First-principles data

- BiIn4Sb3 [I4mm], under 2 GPa: r2SCAN meta-GGA min. optical phonon freq. at Γ (imag. as negative) 34.88 cm^-1
- AlCuNiTi [F-43m]: DFT-LDA electronic density of states near the Fermi level (within about 0.2 eV) 0.496 states/eV per atom, mean Fermi speed 3.226 10⁵ m/s